First-principles data

Ba$_{2}$SrPbO (P4/mmm) was studied in DFT-r2SCAN (remark: doubtful: the cell and its end members may not have kept one structure), where its enthalpy of mixing ΔH$_{mix}$ from the Pm-3m end members Ba$_{3}$PbO and Sr$_{3}$PbO equals 23.65 meV atom⁻¹.